{"formula": "bare TiN(100) surface relative to an amorphous Si3N4 surface with NH2 and NH densities of 4.3 and 4.3 nm⁻²", "case": "initial uptake of (1-ethyl-1,4-cyclohexadiene)(ethylbenzene)ruthenium after the inhibitor ethanol (100 Pa; a full layer wherever it stays), gas-phase precursor at a pressure of 10 Pa", "xc": "transition-state theory on rev-vdW-DF2//r2SCAN+rVV10 (no better than guessing on published processes)", "remark": "this method missed its lab check on sticking probabilities; first steps on ideal surfaces, not a film's selectivity; one patch of a glass that a learned potential made; the limits are for a further step that takes 1 s or no time; the slab has a lower form; this approach missed its lab check on selectivity; uptake on Si3N4 is rough; uptake on TiN(100) may be too low", "log₁₀ of uptake rate on TiN(100) over Si3N4 (lower limit, 150 °C)": -56.6, "log₁₀ of uptake rate on TiN(100) over Si3N4 (lower limit, 250 °C)": -45.5, "log₁₀ of uptake rate on TiN(100) over Si3N4 (lower limit, 350 °C)": -38.0, "upper estimate of the log10 relative uptake rate, TiN (100) versus Si3N4, at 150 °C": -50.5, "upper estimate of the log10 relative uptake rate, TiN (100) versus Si3N4, at 250 °C": -41.3, "upper estimate of the log10 relative uptake rate, TiN (100) versus Si3N4, at 350 °C": -35.0}